Calculated properties

Formula	Symmetry	System	Method	D(E) averaged from about 0.4 eV below to about 0.4 eV above EF [states/eV per atom]
UCo3	R-3m	(0001) plane strained biaxially by +4.5%	r²SCAN-L	1.816